Simulation summary

(10-10)-oriented CrF3 surface (space group R-3c), 7.1 Å thin film by r2SCAN => E_vac − E_VBM 6.9 eV
ScAlN2 (space group R-3m), neutral Al vacancy, 28-atom cell by PBEsol => mean radial shift ⟨Δr⟩ of the defect's first neighbours (negative if inward) 0.152 Å, largest displacement magnitude among host-lattice atoms 0.160 Å
NiPtF6 (space group R-3), neutral Pt-site vacancy, 32-atom cell, chemical potentials of the pure elements by WC (remark: doubtful: it includes the strain energy of another functional's geometry) => ΔEf 4.8 eV
ordered Ga0.5Al0.5 (space group Aem2) by r2SCAN+D3(BJ) => density of electronic states g(E) within roughly 0.2 eV on either side of the Fermi level 0.146 states/eV per atom
(001)-oriented NaCl-type AgCl surface, 10.9 Å thin film by PW91 => calculated bandgap energy 1.3 eV; vs measured: bulk AgCl (Fm-3m): band gap = 3.3 eV (approximate)
(110)-oriented SnGe5 surface (space group C2/m), 7.9 Å layer with hydrogen surface passivation by HSEsol => E_vac − E_CBM 3.3 eV
Al2PAs (space group P3m1), neutral As-on-Al antisite (next to 1 As and 3 P), 32-atom cell, from the pure elements by PBEsol (remark: doubtful: it includes the strain energy of another functional's geometry) => ΔEf 2.2 eV
(100)-oriented Mn2CoNiP2 surface (space group Pmn2_1), 3.4 Å thin film by MACE-MPA-0 (machine-learned potential) => E_surf 1.8 J/m^2
Sn4Si7Ge (space group Cm) by PBEsol => ΔE_mix vs. Cm SnSi2 and Cm SnGe2 3.485 meV atom⁻¹
Sb2Se3 (space group Pnma), freestanding sheet, 1 monolayer by HSE06@PBE => calculated bandgap energy 1.4 eV; vs measured: bulk Sb2Se3 (Pnma): band gap = 1.2 eV (300 K)
galena (PbS) (space group Fm-3m), neutral S-site vacancy, 54-atom host supercell by PBEsol => mean radial shift ⟨Δr⟩ of the defect's first neighbours (negative if inward) -0.065 Å, largest displacement magnitude among host-lattice atoms 0.065 Å
ordered YPtSn0.5Ge0.5 (space group P-4m2) by r2SCAN => mass per unit volume 9.094 g/cc, average nearest-neighbor distance ⟨dNN⟩ 2.817 Å, average nearest-neighbor distance around Sn (CN = 4) 2.845 Å, average nearest-neighbor distance around Ge (CN = 4) 2.803 Å
Li3CaMnN3 (space group R-3), Sb atom occupying a Ca lattice site, substitution level 1/4 by r2SCAN => total magnetic moment per cell 1 Bohr magnetons, maximum site-projected spin moment 2.884 Bohr magnetons
(10-10)-oriented Hf2S surface (space group P6_3/mmc), 8.8 Å thin film by PBE => average nearest-neighbor distance ⟨dNN⟩ 2.575 Å, height difference between the highest and lowest nuclei in the film 7.560 Å, minimum atomic pair distance r_min 2.524 Å
wurtzite ZnS (space group P63mc), (11-20) surface, 3.8 Å film by PBE => E_vac − E_VBM 6.3 eV; vs measured: ZnS (phase not stated): ionisation energy = 7.5 eV (photothreshold)
ordered Cd0.25Hg0.25Mg0.375Zn0.125Se (space group Cm) by LDA (remark: doubtful: it includes the strain energy of another functional's geometry) => ΔE_mix vs. Pmm2 CdHgZn2Se4 and Pmm2 CdHgMg2Se4 1.084 meV atom⁻¹
Ge2Sb2Se5 (space group P-3m1) by r2SCAN+rVV10 => CBM effective mass 0.16 m₀
MgGeO3 ilmenite by r2SCAN => formation energy per atom -2.4 eV atom⁻¹; vs measured: MgGeO3 (phase not stated): formation enthalpy = -1208.3 kJ/mol (298 K)
Ruddlesden-Popper Ba2PbO4 (space group I4/mmm), Cl atom occupying an O lattice site (next to 2 Pb), Cl doping level: 12.5% by PBEsol => lattice constant c 13.32 Å, average bond length at the dopant site (2 nearest neighbors) 2.687 Å, ΔV/V (per-atom volumes) 16.04 %
CaMgHf2P4 (space group P4/mmm), Au substituting for Mg, 1 in 8 by r2SCAN (remark: doubtful) => substitution energy 2.2 eV
L-SbOF (space group Pnma), neutral O vacancy, 24-atom cell by PBE0@PBE => calculated width of the largest electronic gap close to EF 2.981 eV, calculated electronic gap between occupied and empty levels 2.981 eV
(101)-oriented FeO surface (space group P4_2/mmc), 4.8 Å thin film by PBEsol (remark: not the ground state) => E_surf 0.4 J/m^2
CdZnSeTe (space group R3m), (11-20) surface, 6.6 Å film by PBE => E_surf 0.3 J/m^2
ZrTi3Te4P2, sheet by PBEsol => density of electronic states g(E) within roughly 0.4 eV on either side of the Fermi level 0.464 states/eV per atom